Computed values

With DFT (r2SCAN), we obtain for near-interface V_O, monoclinic HfO2(001) on amorphous SiO2 (1.5 Å into the monoclinic HfO2 from interface 1, at a site bonded to 3 Hf) (remark: one site in one model; one charge is only metastable; the same calculation in HSE06 missed its lab check) a trap level Et(0/-1) above EV of monoclinic HfO2 of 4.62 eV and a trap level Et(-1/-2) above EV of monoclinic HfO2 of 5.03 eV.